- α-cristobalite SiO2(101) surface with 4.9 single silanol groups per nm², band of the bend of OH bonded to Si (mixed with the Si-O stretch of OH bonded to Si; motion of the slab's own bonds; 5 modes per cell) at the reacting site after the step O-MoOCl3* + NH3 → O-MoOCl2(NH2)* + HCl (earlier: MoOCl4 binds at O-H and loses Cl as HCl), simulation cell of 1.6 nm²: rev-vdW-DF2 (remark: not checked against measurements; the product may have lower forms) infrared intensity (per cell, field normal to the surface) 620 km/mol